Task: estimate the HSE06 result for the (010) facet of HgMg$_{2}$Se$_{3}$ in No. 9 (19.1 Å film).
Answer: surface energy 0.3 J/m²

Q: What does LDA give for the (001) facet of WSi in No. 129 (11.2 Å film)?
A: The work function is 4.5 eV.

Q: What does HSE06 give for the (010) facet of Rh$_{3}$GeBi$_{2}$ in No. 36 (10.1 Å film) (remark: doubtful: it includes the strain energy of another functional's geometry)?
A: The surface energy is 1.0 J/m².

Task: estimate the PET-OMat-S (machine-learned potential) result for Ga$_{2}$Au$_{2}$MgSr in No. 164.
Answer: energy of formation -0.6 eV per atom

Q: What does r2SCAN give for the (100) facet of W$_{8}$Nb in No. 139 (4.8 Å film)?
A: The surface energy is 4.5 J/m².

Q: What does r2SCAN give for a neutral scandium-site vacancy in HfScN in No. 156 (27-atom cell, from the pure elements)?
A: The defect formation energy is 3.4 eV.

Q: What does HSEsol give for CoTa$_{2}$ in No. 140?
A: The calculated band gap is 0.0 eV.
In experiments on CoTa2 (I4/mcm), the band gap is 0 eV (C16, a metal, no gap).

Q: What does PBEsol give for a rhenium-for-molybdenum substitution in rhombohedral MoB$_{2}$ (1 in 8)?
A: The density of states within about 0.4 eV of the Fermi level is 0.273 states/eV per atom.

Q: What does PET-MAD-S 1.6 (machine-learned potential) give for the (001) facet of SrBa$_{2}$S$_{3}$ in No. 71 (13.2 Å film)?
A: The surface energy is 0.7 J/m².

Task: estimate the PBEsol result for a neutral native germanium interstitial in SiGe in No. 38 (under +1.5% of biaxial strain in the (10-10) plane, 32-atom cell).
Answer: largest shift of a host atom 2.068 Å

Q: What does MS1 give for Cd substituting for Mg (next to 4 Mg and 12 Zn) in Mg3TiZn8 in P3m1 (1 in 9) (remark: doubtful: it includes the strain energy of another functional's geometry)?
A: The substitution energy is 0.3 eV.

Task: estimate the HSE03 result for the (001) facet of cubic ZrCaF$_{6}$ in No. 225 (12.8 Å film).
Answer: calculated smallest direct gap 8.575 eV

Q: What does r2SCAN give for the (110) surface of HfS in I41md (17.9 Å film)?
A: The mean distance to the nearest neighbour is 2.570 Å, the distance between the film's outermost nuclei is 17.10 Å and the shortest distance between two atoms is 2.473 Å.

Task: estimate the LDA result for a titanium-for-magnesium substitution in trirutile-type Bi$_{2}$MgO$_{6}$ (1 in 4) (remark: doubtful: it includes the strain energy of another functional's geometry).
Answer: substitution energy -2.6 eV

Task: estimate the PBEsol result for Al$_{5}$N$_{2}$PSbAs in No. 8.
Answer: energy of formation -0.5 eV per atom

Task: estimate the BEEF-vdW result for the (010) facet of Al$_{2}$AsSb in No. 166 (9.5 Å film).
Answer: work function 4.5 eV

Task: estimate the vdW-DF2 result for the (110) facet of InZnLa$_{2}$ in No. 123 (10.6 Å film) (remark: doubtful: it includes the strain energy of another functional's geometry).
Answer: surface energy 0.6 J/m²

Task: estimate the HSE06 result for a (11-20) film of Ag$_{2}$Sc$_{2}$C (about 10 Å thick (on the ordered crystal's own axes)) (remark: doubtful: this k-mesh is coarse for a metal).
Answer: work function 3.0 eV

Q: What does PBEsol give for In4Ga2B2As7N in Cm (far pair) (remark: doubtful: the reference from which the result counts may be unsound)?
A: The interaction energy of the pair (negative for attraction) is -0.240 eV.

Task: estimate the LDA result for the (110) facet of Rh$_{4}$ZrSc$_{5}$ in No. 123 (9.0 Å film).
Answer: calculated band gap 0.0 eV

Task: estimate the rev-vdW-DF2 result for In$_{2}$AgCa$_{3}$ in No. 123.
Answer: calculated band gap 0.0 eV

Q: What does optB86b-vdW give for MoN in No. 194?
A: The density of states within about 0.4 eV of the Fermi level is 0.449 states/eV per atom.

Q: What does r2SCAN give for a neutral lithium interstitial in Pb$_{7}$S$_{2}$Se$_{3}$Te$_{2}$ in No. 2 (28-atom cell)?
A: The calculated widest gap near the Fermi level is 0.760 eV and the calculated gap between filled and empty levels is 0.000 eV.

Q: What does HSE06 give for the (110) facet of CsPSSe$_{2}$ in No. 71 (22.7 Å film)?
A: The calculated band gap is 2.5 eV.

Q: What does r2SCAN give for the (100) facet of TiSc$_{4}$N$_{4}$ in No. 87 (7.0 Å film)?
A: The work function is 2.3 eV.

Q: What does rev-vdW-DF2 give for CoTiGe in No. 62?
A: The density of states within about 0.4 eV of the Fermi level is 0.765 states/eV per atom.

Q: What does r2SCAN give for K2TeCl4I2 in I4/mmm?
A: The lattice constant a is 7.466 Å, the lattice constant c is 11.13 Å, the density is 3.220 g/cm³, the mean distance to the nearest neighbour is 2.897 Å and the mean distance from K to its 12 nearest neighbours is 3.803 Å.

Q: What does HSE06 give for MoTi$_{3}$Si$_{4}$ in No. 36?
A: The calculated band gap is 0.0 eV.

Q: What does r2SCAN+SOC give for ZrPdIn2 in P4/mmm?
A: The density of states within about 0.4 eV of the Fermi level is 0.424 states/eV per atom.

Task: estimate the LDA result for the (010) facet of Al$_{5}$Ag$_{3}$ in No. 8 (4.4 Å film) (remark: doubtful: it includes the strain energy of another functional's geometry).
Answer: surface energy 1.1 J/m²

Task: estimate the PBEsol result for a cesium-for-potassium substitution in ReKO$_{4}$ in No. 15 (1 in 4).
Answer: substitution energy 0.1 eV

Task: estimate the LDA result for a molybdenum-for-vanadium substitution (next to 12 V and 2 Zn) in ZnV$_{8}$ in No. 139 (1 in 24) (remark: doubtful: it includes the strain energy of another functional's geometry).
Answer: substitution energy 0.0 eV